Compound & Space group & Case & Method & Remark & Total energy with respect to the Cm configuration with 82% unlike-atom pairs [meV atom⁻¹] \\
\hline
YSO & C2/m & Cm order with 54% unlike pairs & DFT (r2SCAN) & doubtful: it includes the strain energy of another functional's geometry & 270.8 \\
triclinic Ag2 Cu2 Ir2 Ni1 & P1 & 46% unlike-species pairs, P1 ordering & hybrid DFT (HSE06) & doubtful: it includes the strain energy of another functional's geometry & -139.4 \\